r²SCAN predicts that ScS2 in Pnma has a magnetic moment per atom of 0.0 Bohr magnetons per atom.
r²SCAN gives RbBeSb in P213 a magnetic moment per atom of 0.0 Bohr magnetons per atom.
r²SCAN gives Mg4HfN4 in R-3m a cell volume per atom of 11 Å³/atom.
r²SCAN gives the (001) surface of Th5Co2Pd13 in C2/m (no spin) a surface energy per unit area of 1.4 J m-2.
r²SCAN+rVV10 gives AlSnO2 in P2_1/c a volumetric mass density of 5.40 g/cm^3, an energy relative to the most stable decomposition products of 71 meV atom⁻¹, an E_coh of 5.63 eV/atom and a DOS(EF) of 0.07 per eV per atom.
r²SCAN gives YZn4Ge2 in Pnma an enthalpy of formation of -0.3 eV/atom.
r²SCAN predicts that Nb2V5O10 in P-1 has a maximum on-site magnetic moment of 1.93 Bohr magnetons, a magnetic polarization J of 0.00 T and a ferromagnetic stabilization energy relative to the lowest competing magnetic order of -253 meV per magnetic atom.
r²SCAN gives MoCu3 in P4/mmm a magnetic moment per atom of 0.0 Bohr magnetons per atom.
r²SCAN+rVV10 gives Mg2CoSe3 in Cm a volumetric mass density of 4.66 g/cm^3, an energy relative to the most stable decomposition products of 30 meV atom⁻¹, an E_coh of 3.84 eV/atom and a DOS(EF) of 0.05 per eV per atom.
GW (G0W0@HSE06) gives (NO2)Zr6(SO4)5F15 in P1 (start: HSE06) a calculated bandgap energy of 6.8 eV.
r²SCAN gives Fe2Co2B in Pm a volumetric mass density of 7.97 g/cm^3, an energy relative to the most stable decomposition products of 25 meV atom⁻¹, an E_coh of 5.21 eV/atom and a DOS(EF) of 0.32 per eV per atom.
Boltzmann equation in PET-OMat, on a structure that the potential relaxed and DFT didn't gives LuVGe in I4/mmm (temperature: 300) (remark: without scattering by electrons or spins; metallic, and in good metals electrons carry most of the heat; the lattice part leaves out scattering by electrons, so may be too high) a lattice thermal conductivity κb at 300 K from BTE calculations with an ML potential of 6.37 W/m-K and a lattice thermal conductivity κL in the c direction at 300 K from the phonon BTE with a machine learning interatomic potential of 4.55 W/m-K.
r²SCAN+rVV10 predicts that Co3AsP in P2_1/m has an enthalpy of formation of -0.2 eV/atom.
r²SCAN gives SrCuC in P1 an enthalpy of formation of -0.1 eV/atom.
r²SCAN predicts that LaYFe2Si2 in P4/nmm has a maximum on-site magnetic moment of 2.39 Bohr magnetons, a magnetic polarization J of 0.00 T, an abs((N_↑ − N_↓)/(N_↑ + N_↓)) at EF of 0.00 % and a ferromagnetic stabilization energy relative to the lowest competing magnetic order of -71 meV per magnetic atom.
r²SCAN+rVV10 predicts that KTiTe2 in Cm has a calculated direct gap Eg^dir of 0.56 eV and a calculated SOC-corrected band gap of 0.47 eV.